{"formula": "Al with Mg in solid solution (800 K)", "xc": "DFT-r2SCAN", "Gibbs free energy of grain boundary segregation [eV]": -0.314, "E_seg at the most stable site [eV]": -0.421, "volume change per dissolved impurity atom [Å^3]": 5.55}
{"formula": "Ag with Au in solid solution (750 K)", "xc": "DFT-r2SCAN", "Gibbs free energy of grain boundary segregation [eV]": -0.083, "E_seg at the most stable site [eV]": -0.073, "volume change per dissolved impurity atom [Å^3]": 0.170}